DFT results

* Li<sub>2</sub>Mg<sub>2</sub>AsP (P-4m2), 1/1 superlattice: HSE calculated bandgap 1.92 eV
* CeAgO (P4/nmm): PBEsol+SOC magnetic moment 0.24 Bohr magnetons per atom
* Th2N2Se (P-3m1), +1% uniaxial strain along [1-100]: r²SCAN calculated direct band gap 1.886 eV
* Ti<sub>2</sub>V<sub>3</sub>C<sub>4</sub> (C2/m): GGA-PBEsol V/N 10.0 Å^3/atom